Computed values

compound	symmetry	method	remark	electronic density of states near the Fermi level (within about 0.4 eV) [states/eV per atom]
GaKOTe	Pmm2	PBEsol+D3(BJ)	doubtful: the k-mesh, or the interpolation on it, may be too coarse	0.167
RhLaBC	P4/nmm	rev-vdW-DF2	-	0.645